Formula; System; Method; Remark; Result
clean InP(001)-2×4 with mixed dimers; "reaction As(CH3)3(g) → As(CH3)2* + CH3* (dissociative adsorption; As(CH3)2 goes to the P atom and CH3 to the In atom) at the two atoms of one dimer (bare In and bare P), 2.77 nm² cell"; r²SCAN+rVV10; charges from the smooth valence density; "Bader charge on the reacting In atom in the transition state 0.41 e; Bader charge on the reacting P atom in the transition state -0.75 e; Bader charge on the reacting As atom in the transition state 0.74 e; Bader charge on the reacting C atom in the transition state -0.34 e"
clean InAs(110) slab; "etch step *InF + F2(g) → *InF-F + F (on 1 As), where F is shared with In (F2 splitting its F-F bond; once the site has reacted with 1 F2), surface area of 1.57 nm² per cell"; r²SCAN+rVV10; the saddle covers only a later part of the step; "Bader charge of the reacting In atom at the transition state 1.27 e; Bader charge of the reacting As atom at the transition state 0.13 e"
bare bixbyite In2O3(111); etch step CCl4(g) → CCl3 (near the surface, with no covalent bond to it) + Cl (on 2 In), where the CCl3 is held as a cation (CCl4 breaking its C-Cl bond), 1.78 nm² cell; r²SCAN+rVV10; charges from the smooth valence density; "Bader charge of the reacting In atom at the transition state 1.89 e; Bader charge of the reacting O atom at the transition state -1.24 e; Bader charge of the reacting C atom at the transition state 0.42 e; Bader charge of the reacting Cl atom at the transition state -0.58 e"